First-principles data

crystal  system  theory  remark  result
Au atom dissolved interstitially in amorphous NbN  relaxed from the largest voids, mean over sites  r2SCAN  a learned potential made the glass  QB(Au) at the TS of the lowest-Ea hop -0.67 e; Bader volume of Au at the transition state of the easiest hop 21.8 Å^3; magnetic moment of Au at the saddle point of the lowest-barrier hop 0 μB; nearest-neighbour distance of Au at the saddle point of the lowest-barrier hop 2.39 angstrom
Au atom dissolved interstitially in amorphous Pd80Si20  relaxed from the largest voids, mean over sites  r2SCAN  a learned potential made the glass  Bader charge of Au at rest -0.30 e; Bader atomic volume of Au in the relaxed resting position 17.7 Å^3; local moment on the Au atom at its resting site 0 μB; nearest-neighbor distance of Au in the relaxed structure 2.56 angstrom
Au atom dissolved interstitially in amorphous Ta39Al14N47  relaxed from the largest voids, mean over sites  r2SCAN  a learned potential made the glass  QB(Au) at the TS of the lowest-Ea hop -0.88 e; Bader volume of Au at the transition state of the easiest hop 22.6 Å^3; magnetic moment of Au at the saddle point of the lowest-barrier hop 0 μB; nearest-neighbour distance of Au at the saddle point of the lowest-barrier hop 2.38 angstrom